DFT results

## gas-phase ligand exchange Cu(Me-amd) + SiH3N(CH3)2 → Cu(N(CH3)2) + SiH3N(C(CH3)(NCH3))(CH3), Me-amd: N,N'-dimethylacetamidinate
PW6B95-D3(BJ)//ωB97X-D3(BJ) results
remark: not checked against measurements
TS enthalpy at 298 K relative to separated reactants (singlet pathway, step 1 of 2): -77.6 kJ/mol

## F⁻-induced Ge–Si bond scission in the SiGe model cluster GeF₃-SiH₃ in water, 3 further explicit waters, etchant at 1 mol/L, associative path
PBE0-D3(BJ)/SMD//B3LYP-D4 results
remark: this method missed its lab check; the change with temperature is unreliable; ωB97M-V's barriers for Ge and SiGe are far above those from measured etch rates
log10(k_Eyring/s⁻¹) per bond at 80 °C with 1 mol/L etchant: -9.6

## amorphous In-Ga-Zn oxide (In:Ga:Zn = 10:1:1), O atom (bonded to 3 In; 3.52 Å from the defect) at an O vacancy holding one H (charge +1; as H on metal; the missing O was bonded to 3 In; nearest metals In at 2.1 Å, In at 2.2 Å, In at 2.3 Å, In at 3.5 Å and In at 3.8 Å)
HSE06 on r2SCAN geometries results
remark: such values missed their lab check; a learned potential made the glass
electric quadrupole coupling constant C_Q of the O-17 nucleus: 5.66 MHz

## amorphous TiO₂ with 4.1 OH/nm², reaction C4H9S* + H* → BuSH at a full inhibitor layer of butanethiol (bound by BuSH + OH* → C4H9S* + H2O; 2.7 per nm²), 1.46 nm² cell
transition-state theory on ωB97M-V//r2SCAN+rVV10 results
remark: r2SCAN+rVV10 missed its lab check on layers' densities and losses; a higher saddle may lie on the way; one patch of a glass that a learned potential made; the loss may only thin the layer; the reference surface relaxed to a lower form
log10 of the net rate per site in s⁻¹ at 150 °C, for this reaction in the absence of competing ones: 1.3
log10 of the net rate per site in s⁻¹ at 250 °C, for this reaction in the absence of competing ones: 3.5
log10 of the net rate per site in s⁻¹ at 350 °C, for this reaction in the absence of competing ones: 5.0
log10 of the net rate per site in s⁻¹ at 450 °C, for this reaction in the absence of competing ones: 6.1

## gas-phase dissociation Ga(OEt)3⁻ → Ga(OEt)2⁻ + OEt
ωB97M-V//ωB97X-D3(BJ) results
remark: not checked against measurements; a structure keeps a stray imaginary mode
energy of dissociation at 0 K: 2.13 eV

## In₂O₃(111) (bixbyite, Ia-3, fluorinated surface, 3.4 F/nm²), ligand transfer F* + SiCl4 → Cl* + SiFCl3, which hands Cl to a top In atom (originally bonded to 3 O and 3 F), 1.78 nm² cell
transition-state theory on ωB97M-V//r2SCAN+rVV10 results
remark: r2SCAN+rVV10 missed its lab check on barriers
log10 of the rate per empty site in s⁻¹ for gas-phase reactant at 1 Torr crossing the barrier at 150 °C: -2.9
log10 of the rate per empty site in s⁻¹ for gas-phase reactant at 1 Torr crossing the barrier at 250 °C: -2.2
log10 of the rate per empty site in s⁻¹ for gas-phase reactant at 1 Torr crossing the barrier at 350 °C: -1.7
log10(k/s⁻¹) from the adsorbed state at 150 °C: 2.5
log10(k/s⁻¹) from the adsorbed state at 250 °C: 4.2
log10(k/s⁻¹) from the adsorbed state at 350 °C: 5.4

## a-In–Ga–Zn–O with cation ratio In:Ga:Zn = 1:3:6, O atom (bonded to 2 In and 1 Zn; 3.17 Å from the defect) at an O vacancy (charge +2; the missing O was bonded to 1 Ga and 3 Zn; nearest metals Zn at 2.2 Å, Ga at 2.5 Å, Zn at 2.6 Å, Zn at 2.7 Å and Zn at 3.4 Å)
DFT-r2SCAN results
remark: such values missed their lab check; a learned potential made the glass
electric quadrupole coupling constant C_Q of the O-17 nucleus: 5.55 MHz
electric field gradient asymmetry parameter: 0.31

## regular In–O bond near the interface between amorphous InGaZnO₄ and amorphous SiO₂ on top of it, 1.8 Å into the amorphous InGaZnO4 from interface 1, total charge 0, reaction: among the atoms of In-O + HF, a step that breaks In-O, In-O, Zn-O, Zn-F, Zn-O and O-H and forms In-O, In-F, Zn-O, Zn-O and O-H
RPBE results
remark: one path at one site in one model; a more direct path may be much lower; may include a change elsewhere in the stack; not checked against measurements
transition-state energy relative to the isolated neutral site and gas-phase HF: 1.63 eV

## interstitial O at the asymmetric 35.4° grain boundary (1 -4 1)/(-11 -4 5) (Σ27) in fcc Cu, site ranked 2 of 91 from the most stable by a learned potential, 1.23 solute atoms per nm²
RPBE results
remark: not checked against measurements
energy change on moving the solute from its most stable site in bulk Cu to this site (negative if bound): -1.12 eV

## monoclinic ZrO₂ [P2₁/c, monoclinic], H interstitial, charge +1, no free-carrier scattering, 1e20 defects/cm³
r2SCAN + T-matrix and Boltzmann transport results
remark: this method missed its lab check on dopants that give free carriers; the defect's scattering is probably a little low; the host's anharmonic force constants fit less well than usual
mode-averaged phonon-defect scattering rate at ν = 1.5 THz: 0.34 ns⁻¹
mode-averaged phonon-defect scattering rate at ν = 2 THz: 0.95 ns⁻¹
mode-averaged phonon-defect scattering rate at ν = 3 THz: 6.6 ns⁻¹
mode-averaged phonon-defect scattering rate at ν = 4 THz: 24 ns⁻¹
mode-averaged phonon-defect scattering rate at ν = 6 THz: 41 ns⁻¹
mode-averaged phonon-defect scattering rate at ν = 8 THz: 57 ns⁻¹

## amorphous In-Ga-Zn oxide (In:Ga:Zn = 1:3:2), O atom (bonded to 1 In and 2 Ga; 3.16 Å from the defect) at an O vacancy (charge +2; the missing O was bonded to 1 In, 1 Ga and 1 Zn; nearest metals In at 2.2 Å, Ga at 2.5 Å, Zn at 2.7 Å, Zn at 3.0 Å and Ga at 3.8 Å)
HSE06 on r2SCAN geometries results
remark: such values missed their lab check; a learned potential made the glass; includes a lasting rearrangement of the glass
electric quadrupole coupling constant C_Q of the O-17 nucleus: 5.80 MHz

## β-Si3N4 [P63/m], N on Si's site, net spin 1 μB at charge -4 and 0 μB at charge -5
DFT-HSE06 results
remark: one charge is never the lowest (negative U); the same atoms are lower as another defect; an unsure charge correction
configuration coordinate displacement ΔQ for the -4/-5 transition: 3.50 amu^½ Å
largest single-atom relaxation between charge states -4 and -5: 0.59 Å

## gas-phase dissociative electron attachment e⁻ + RhCp(CO)(N2) → Rh(CO)(N2)⁻ + Cp
B2GP-PLYP-D3(BJ)//ωB97X-D3(BJ) results
remark: not checked against measurements
thermodynamic threshold (T = 0 K): 1.42 eV

## reaction Mo(CH2CHCH2)Cp(CO)2* + O* → Mo(CH2CHCH2)Cp(CO)* + CO2* on Mo(110)
r2SCAN+rVV10//rev-vdW-DF2 results
remark: the same calculation in rev-vdW-DF2 missed its lab check
activation barrier from reactants adsorbed at infinite separation: 1.96 eV

## pristine CoSi₂(111) terminated by a complete Si–Co–Si triple layer, Si atom (in Cl2Si; bonded to 2 Cl, and to Co of the surface) of reacted SiCl4 (split into Cl2Si (on Co) and 2 × Cl (on Co and Si)), coverage 0.91 per nm²
RPBE ΔSCF on r2SCAN+rVV10 geometries results
remark: not checked against measurements; other products may be lower
Si 2p3/2 binding energy shift relative to Si bonded to 4 Cl in gas-phase SiCl₄, with the work function of the adsorbate-free surface added: -3.76 eV

## amorphous oxide of In and Zn in the atomic ratio 5:1, In atom (bonded to 4 O; to 6 O without the defect; 2.73 Å from the defect) at an O vacancy (charge +2; the missing O was bonded to 3 In and 1 Zn; nearest metals Zn at 2.5 Å, In at 2.6 Å, In at 2.7 Å, In at 2.7 Å and In at 3.0 Å)
HSE06 on r2SCAN geometries results
remark: such values missed their lab check, which had only other elements; a learned potential made the glass; the sign means little, as η is near 1
¹¹⁵In nuclear quadrupole coupling constant (C_Q): 339 MHz